DFT results

Q: What does r²SCAN give for Hg4In2O7 in P63/mmc?
A: The enthalpy of formation is -0.79 eV per atom.

Q: What does HSE give for Ga1 Li3 O5 Si1 in Pna2_1?
A: The enthalpy of formation is -2.44 eV per atom.

Task: estimate the r²SCAN result for CsAg3Te3 in Pm-3n.
Answer: enthalpy of formation -0.37 eV per atom

When TiN (Fm-3m) is measured, the formation enthalpy is -80.5 kcal/mol (face-centred cubic).
Task: estimate the vdW-DF3-opt2 result for rock-salt TiN in Fm-3m.
Answer: enthalpy of formation -1.97 eV per atom

Q: What does r²SCAN give for Lu2AsTe in R-3m?
A: The enthalpy of formation is -1.56 eV per atom.

Q: What does r²SCAN give for chalcopyrite NaPN2?
A: The enthalpy of formation is -0.77 eV per atom.

Task: estimate the GGA-PBEsol result for C1 Ti1 Zr1 in Imma.
Answer: enthalpy of formation -0.68 eV per atom

Task: estimate the HSE result for Ag2 K1 Sr1 Te4 in I4mm.
Answer: enthalpy of formation -0.81 eV per atom